[LDA on r²SCAN+rVV10 geometries] m-HfO2 (-111) slab in vacuum (P21/c, 3 cation layers), 4 H2O adsorbed on each surface per 44 Å² cell (remark: not checked against measurements; some molecules are loosely bound and turn easily; sensitive to the arrangement of H): absolute vacuum-level difference between the two surfaces = 0.00 eV
[DFT-r2SCAN] alpha-GaN, pair made of an interstitial fluorine atom and gallium-site calcium, charge -2, Cs symmetry, local vibrational mode: the 6th highest of 8 found about its light atoms, in a phonon gap (remark: further local modes may be missing): mode kinetic energy fraction on the defect F = 0.27, modal KE fraction (N neighbour, 2.40 Å from defect F) = 0.25, fraction of the mode's kinetic energy on a nearby N atom (largest contribution among 3 such atoms) = 0.09, modal KE fraction (nearby N, 2nd highest value of 3) = 0.09, normalised kinetic energy distribution (KED) weight of the N atom contributing 3rd most to the mode out of 3 nearby = 0.07, fraction of the mode's kinetic energy on a Ca atom 2.07 Å from the defect's F atom = 0.04
[HISS] an O vacancy in amorphous In-La oxide (In:La = 5:1) (remark: a learned potential made the glass; not checked against measurements; some of its traps are shallow in r2SCAN, and may ionise in a larger cell; at some sites another trap is over 1 eV lower): standard deviation over sites of the Fermi level at which charge states +2 and 0 have equal formation energy = 0.49 eV, site-to-site variation (standard deviation) of the +2/0 level, after any energetically favourable hop at each charge = 0.52 eV, site-to-site standard deviation of the ε(+2/0) charge-transition level, both charge states at the same site = 0.51 eV
[PBEsol ΔSCF on r²SCAN+rVV10 geometries] bare Rh(111), I atom (bonded to Ti, and to 3 Rh of the surface; one of 3 alike) of intact adsorbed TiI4, coverage 1.01 per nm² (remark: its lab check passed, but had no case like this; partly dissociated, with a bond stretched by over 18%; at best metastable, as a reacted form is lower): I 3d5/2 BE (vs. EF, one-point calibration to experiment) = 619.94 eV
[r²SCAN+rVV10] α-cristobalite SiO2(101) with 4.9 single silanols per nm², band of the Hf-O stretch of OH bonded to Hf (mixed with the bend of OH bonded to Hf; the 2nd highest in wavenumber of 3 such; one mode per cell) at the reacting site before the step Hf-O-H* + SiH(NMe2)3 → Hf-O-SiH(NMe2)2* + HNMe2 (earlier: HfCl4 binds at O-H and loses Cl as HCl, then H2O replaces the grafted group's Cl with OH, releasing HCl (three times)), 1.6 nm² cell (remark: less sure, as it couples to atoms that were held): weight of the assigned motion in the band = 52 %
[HSE06 on r²SCAN geometries] amorphous In-Ga oxide (In:Ga = 1:5), O atom (bonded to 3 Ga at 1.88 to 2.18 Å), defect-free, quenched sample 4 (remark: such values missed their lab check; a learned potential made the glass): ¹⁷O NMR quadrupolar coupling parameter C_Q = 4.23 MHz
[DD-PBE0 on HSE06 geometries] alpha-Al2O3 [R-3c], Ge on Al's site next to Ge on Al's site, charge -1, spin 1/2, about C1 symmetry, nucleus: O with 2 Al at 1.80 to 1.92 Å and 2 Ge at 1.90 to 2.15 Å, 1.9 Å from the atom with the most spin (remark: this charge is never the stable one): ¹⁷O A_iso = -32.0 MHz, ¹⁷O anisotropic HFCC A_aniso (A∥ = A_iso + 2A_aniso) = -10.4 MHz, e²qQ/h for ¹⁷O = 4.23 MHz, integrated spin magnetization in the atom's Voronoi volume = 0.058 electrons
[r²SCAN+rVV10] m-ZrO2 (111) slab in vacuum (P21/c, 5 cation layers), 3 HCl adsorbed on each surface per 49 Å² cell (remark: not checked against measurements): (d_1,2 − d_bulk)/d_bulk for cation planes numbered from the surface (mean over both sides of the slab) = 0.7 %, (d_2,3 − d_bulk)/d_bulk for cation planes numbered from the surface (mean over both sides of the slab) = 0.5 %